beta-MgPd3 in Pm-3m was studied in PBEsol, where its stiffness matrix element C44 equals 75.55 GPa, its Poisson's ratio from the Hill-averaged bulk and shear moduli equals 0.357, its polycrystalline P-wave velocity equals 4.750 km/s, its transverse elastic wave velocity in the polycrystal equals 2.240 km/s and its Debye temperature (elastic) equals 305.1 K.
HfZr₃O₈ in P-4m2 (-2% axial strain in the [001] direction) was studied in PBE, where its theoretical band-gap energy equals 3.95 eV.
Within r2SCAN, Ruddlesden-Popper Sr₃Fe₂O₆ in I4/mmm is found to have a largest on-site spin moment of 3.870 μB.
Within PBEsol, LaMn2Li3 in P6/mmm (remark: not the ground state) is found to have a net magnetic moment μ of 1.11 μB per atom.
Within PBE, AlInGa₂Sb₄ in P-4m2 (ε_biax = -1.5% in the (100) plane) is found to have a c lattice constant of 12.47 Å, a calculated density of 5.138 g cm⁻³, a mean nearest-neighbour distance of 2.701 Å, a minimum first-shell distance around Al of 2.685 Å, a distance from aluminum to the furthest atom in its first coordination sphere of 2.703 Å and a strain perpendicular to the (100) plane of 1.010 %.
Within PBEsol, tetragonal perovskite PbVO₃ ((001) in-plane biaxial strain of +2.25%, no out-of-plane cell relaxation) is found to have a largest on-site spin moment of 0.909 μB, an E_strain of 9.767 meV atom⁻¹ and a direction-averaged in-plane stress σ_ip (positive for tension) of 5.389 GPa.
Within PET-MAD-S 1.6 (machine-learned potential), Hf₂TiMoSi₄ in Pmmm is found to have a softest optical mode frequency at q = 0 (negative if unstable) of -128.1 cm⁻¹.
GaAlAs₂ in P-4m2 was studied in PBE, where its volume per atom equals 23.8 Å³ per atom.